Calculated properties

[r²SCAN+SOC] trigonal V4Fe3Ru2 in No. 164: magnetocrystalline anisotropy constant = -0.18 MJ/m³, MAE = -0.026 meV per magnetic atom
[r²SCAN+SOC] MnCo3Ga2 in P-3m1: magnetocrystalline anisotropy constant = -0.11 MJ/m³, MAE = -0.012 meV per magnetic atom
[r²SCAN+SOC] hexagonal Y2FeAl3 in No. 194: magnetocrystalline anisotropy constant = 0.091 MJ/m³, MAE = 0.066 meV per magnetic atom
[r²SCAN+SOC] orthorhombic FeCo14Ni in No. 38: magnetocrystalline anisotropy constant = 0.0036 MJ/m³, MAE = 0.0002 meV per magnetic atom
[r²SCAN+SOC] orthorhombic Mn2Cu2Al3 in No. 65: magnetocrystalline anisotropy constant = 0.069 MJ/m³, MAE = 0.021 meV per magnetic atom
[r²SCAN+SOC] hexagonal ZnMn3N2 in No. 194: magnetocrystalline anisotropy constant = 0.19 MJ/m³, MAE = 0.026 meV per magnetic atom
[r²SCAN+SOC] V2FeNi in P4/mmm: magnetocrystalline anisotropy constant = 0.18 MJ/m³, MAE = 0.014 meV per magnetic atom, anisotropy field = 1.1 T, hardness parameter κ = 1.15, theoretical maximum energy product = 34 kJ/m³
[r²SCAN+SOC] Sc6Mg2Fe in Amm2: magnetocrystalline anisotropy constant = 0.044 MJ/m³, MAE = 0.057 meV per magnetic atom
[r²SCAN+SOC] rhombohedral Y2MnFe in No. 160: magnetocrystalline anisotropy constant = 0.051 MJ/m³, MAE = 0.015 meV per magnetic atom
[r²SCAN+SOC] orthorhombic Fe15Ge in No. 65: magnetocrystalline anisotropy constant = 0.17 MJ/m³, MAE = 0.014 meV per magnetic atom, anisotropy field = 0.18 T, hardness parameter κ = 0.19, theoretical maximum energy product = 320 kJ/m³
[r²SCAN+SOC] monoclinic Ag2MnCr2S6 in No. 12: magnetocrystalline anisotropy constant = 0.032 MJ/m³, MAE = 0.015 meV per magnetic atom
[r²SCAN+SOC] orthorhombic VMnAlB2 in No. 38: magnetocrystalline anisotropy constant = 0.28 MJ/m³, MAE = 0.087 meV per magnetic atom
[r²SCAN+SOC] tetragonal Zr4Fe5Al in No. 123: magnetocrystalline anisotropy constant = 0.13 MJ/m³, MAE = 0.026 meV per magnetic atom
[r²SCAN+SOC] orthorhombic Co2Rh3Pt2 in No. 65: magnetocrystalline anisotropy constant = 0.17 MJ/m³, MAE = 0.051 meV per magnetic atom
[r²SCAN+SOC] orthorhombic Ti6CrGa5 in No. 71: magnetocrystalline anisotropy constant = 0.015 MJ/m³, MAE = 0.018 meV per magnetic atom
[r²SCAN+SOC] hexagonal MgMn3Rh3P4 in No. 187: magnetocrystalline anisotropy constant = -0.31 MJ/m³, MAE = -0.097 meV per magnetic atom
[r²SCAN+SOC] monoclinic Cr3Te2S2 in No. 12: magnetocrystalline anisotropy constant = 0.14 MJ/m³, MAE = 0.044 meV per magnetic atom, anisotropy field = 0.45 T
[r²SCAN+SOC] monoclinic Na2FeH2F8 in No. 12: magnetocrystalline anisotropy constant = 1.15 MJ/m³, MAE = 1.0 meV per magnetic atom, anisotropy field = 8.7 T, hardness parameter κ = 3.63, theoretical maximum energy product = 22 kJ/m³
[r²SCAN+SOC] orthorhombic ordered Sr0.5Ca0.5MnO3 in No. 65: magnetocrystalline anisotropy constant = 0.0010 MJ/m³, MAE = 0.0003 meV per magnetic atom
[r²SCAN+SOC] tetragonal Co2Rh9Ir in No. 123: magnetocrystalline anisotropy constant = -0.17 MJ/m³, MAE = -0.084 meV per magnetic atom
[r²SCAN+SOC] VCo2Zn in Fm-3m: magnetocrystalline anisotropy constant = -0.58 MJ/m³, MAE = -0.085 meV per magnetic atom
[r²SCAN+SOC] CrGeS3 in P21/m: magnetocrystalline anisotropy constant = 0.038 MJ/m³, MAE = 0.022 meV per magnetic atom
[r²SCAN+SOC] tetragonal ordered Mn2FeSn0.5Si0.5 in No. 115: magnetocrystalline anisotropy constant = 0.39 MJ/m³, MAE = 0.045 meV per magnetic atom
[r²SCAN+SOC] CaCrIrO6 in P-31c: magnetocrystalline anisotropy constant = 10.7 MJ/m³, MAE = 3.7 meV per magnetic atom
[r²SCAN+SOC] tetragonal V5MoMn4 in No. 123: magnetocrystalline anisotropy constant = -0.26 MJ/m³, MAE = -0.024 meV per magnetic atom
[r²SCAN+SOC] orthorhombic NiCu3 in No. 65: magnetocrystalline anisotropy constant = 0.011 MJ/m³, MAE = 0.0030 meV per magnetic atom
[r²SCAN+SOC] cubic V3Sn in No. 223: magnetocrystalline anisotropy constant = 0.049 MJ/m³, MAE = 0.0065 meV per magnetic atom
[r²SCAN+SOC] orthorhombic MnFePt2 in No. 65: magnetocrystalline anisotropy constant = 1.76 MJ/m³, MAE = 0.31 meV per magnetic atom
[r²SCAN+SOC] BaRhIrCu in R3m: magnetocrystalline anisotropy constant = 0.75 MJ/m³, MAE = 0.21 meV per magnetic atom
[r²SCAN+SOC] orthorhombic V2Rh3Pd3 in No. 47: magnetocrystalline anisotropy constant = 0.20 MJ/m³, MAE = 0.046 meV per magnetic atom
[r²SCAN+SOC] orthorhombic Mn3FeIr4 in No. 47: magnetocrystalline anisotropy constant = 1.20 MJ/m³, MAE = 0.20 meV per magnetic atom
[r²SCAN+SOC] tetragonal Pd12Pt3Al in No. 123: magnetocrystalline anisotropy constant = -0.67 MJ/m³, MAE = -0.12 meV per magnetic atom